{"compound": "Sr2AgGa", "space_group": "Amm2", "system": "(010) surface, 9.1 Å film", "method": "r2SCAN meta-GGA", "surface energy γ [J/m2]": 0.63}
{"compound": "hafnium zirconium carbide HfZrC", "space_group": "P3m1, #156", "system": "(11-20) slab, 8.2 Å thick", "method": "DFT-LDA", "remark": "doubtful: it includes the strain energy of another functional's geometry", "surface energy γ [J/m2]": 2.57}
{"compound": "(1 0 0)-oriented intermetallic Mg2LaPt2 surface", "space_group": "I4/mmm, #139", "system": "6.1 Å thick", "method": "N12", "remark": "doubtful: it includes the strain energy of another functional's geometry", "surface energy γ [J/m2]": 1.17}
{"compound": "(0 0 1)-oriented intermetallic PtPd4Cu4 surface", "space_group": "I4/mmm, #139", "system": "5.6 Å thick", "method": "PET-OMAD-S (machine-learned potential)", "surface energy γ [J/m2]": 1.82}
{"compound": "(1 0 0)-oriented intermetallic LaNiCuAl2 surface", "space_group": "P4/nmm, #129", "system": "6.3 Å thick", "method": "rMS-RPBEl", "remark": "doubtful: it includes the strain energy of another functional's geometry", "surface energy γ [J/m2]": 1.29}
{"compound": "(1 0 0)-oriented intermetallic TiFe2Co5 surface", "space_group": "I4/mmm, #139", "system": "3.9 Å thick", "method": "EAM (force field)", "surface energy γ [J/m2]": 1.88}
{"compound": "rubidium potassium sulfide RbKS", "space_group": "Pnma, #62", "system": "(1 1 0) slab, 10.6 Å thick", "method": "PET-MAD-S 1.6 (machine-learned potential)", "surface energy γ [J/m2]": 0.35}
{"compound": "(1 0 1)-oriented intermetallic Sc5Au4In surface", "space_group": "P4/mmm, #123", "system": "9.9 Å thick", "method": "HSE06 hybrid DFT", "remark": "doubtful: it includes the strain energy of another functional's geometry", "surface energy γ [J/m2]": 1.46}
{"compound": "copper cobalt sulfide CuCoS2", "space_group": "R-3m, #166", "system": "(11-20) slab, 11.6 Å thick", "method": "r2SCAN+rVV10", "surface energy γ [J/m2]": 1.02}
{"compound": "(0 0 1)-oriented intermetallic CaCo4In6 surface", "space_group": "I-42m, #121", "system": "14.3 Å thick", "method": "r2SCAN meta-GGA", "surface energy γ [J/m2]": 1.26}
{"compound": "silver aluminum sulfide AgAlS2", "space_group": "Pna21, #33", "system": "(0 1 0) slab, 11.8 Å thick", "method": "r2SCAN meta-GGA", "surface energy γ [J/m2]": 0.53}
{"compound": "Cd2SeTe", "space_group": "Pmn21", "system": "(100) surface, 8.9 Å film", "method": "DFT-LDA", "remark": "doubtful: it includes the strain energy of another functional's geometry", "surface energy γ [J/m2]": 0.36}
{"compound": "francium silver sulfide FrAgS", "space_group": "Cmcm, #63", "system": "(1 0 0) slab, 10.7 Å thick", "method": "r2SCAN meta-GGA", "surface energy γ [J/m2]": 0.16}
{"compound": "(11-20)-oriented ZrYPSe surface", "space_group": "R3m, #160", "system": "7.5 Å thick", "method": "r2SCAN meta-GGA", "surface energy γ [J/m2]": 1.35}
{"compound": "(1 1 0)-oriented ordered CoGa0.5Al0.5 surface", "space_group": "Fm-3m, #225", "system": "10.0 Å thick", "method": "DFT (PBEsol)", "surface energy γ [J/m2]": 2.07}
{"compound": "CaCuAs", "space_group": "I41md", "system": "(110) surface, 7.2 Å film", "method": "HSE06 hybrid DFT", "remark": "doubtful: it includes the strain energy of another functional's geometry", "surface energy γ [J/m2]": 0.77}
{"compound": "BaCa2Au2", "space_group": "I4/mmm", "system": "(100) surface, 4.8 Å film", "method": "DFT (PBEsol)", "surface energy γ [J/m2]": 0.48}
{"compound": "(1 1 0)-oriented Ca2NH surface", "space_group": "Fd-3m, #227", "system": "8.8 Å thick", "method": "r2SCAN meta-GGA", "surface energy γ [J/m2]": 1.34}
{"compound": "uranium oxide UO3", "space_group": "P212121, #19", "system": "(1 0 0) slab, 7.8 Å thick", "method": "HISS", "remark": "doubtful: it includes the strain energy of another functional's geometry", "surface energy γ [J/m2]": 0.62}
{"compound": "(0 0 1)-oriented SrSeO4 surface", "space_group": "I41/a, #88", "system": "6.1 Å thick", "method": "HSE06 hybrid DFT", "surface energy γ [J/m2]": 0.38}
{"compound": "Au6Sn3Bi", "space_group": "Cmc21", "system": "(100) surface, 9.3 Å film", "method": "DFT (PBEsol)", "surface energy γ [J/m2]": 0.50}
{"compound": "CsReCl6", "space_group": "R-3", "system": "(11-20) surface, 4.7 Å film", "method": "DFT-LDA", "remark": "doubtful: it includes the strain energy of another functional's geometry", "surface energy γ [J/m2]": 0.15}
{"compound": "(10-10)-oriented intermetallic Zr3Pt2PdZn3 surface", "space_group": "P-62m, #189", "system": "18.6 Å thick", "method": "r2SCAN+SOC", "remark": "doubtful: it includes the strain energy of another functional's geometry", "surface energy γ [J/m2]": 2.11}
{"compound": "(0 1 0)-oriented intermetallic CoPt3Ni3 surface", "space_group": "Imm2, #44", "system": "5.4 Å thick", "method": "SevenNet-0 (machine-learned potential)", "surface energy γ [J/m2]": 2.01}